Within HSE06 on r²SCAN geometries, a Zn atom (bonded to 4 O at 1.93 to 2.07 Å) in amorphous In-Zn-O with In:Zn = 1:1 (undefected host, quenched structure no. 1) (remark: such values missed their lab check; a learned potential made the glass) is found to have a QCC C_Q for Zn-67 of 38.5 MHz.
Within ωB97X-D3(BJ), gaseous SrH2⁺ (doublet, rearranged, cation of: strontium dihydride) is found to have a zero-point vibrational energy (ZPVE) of 0.314 eV.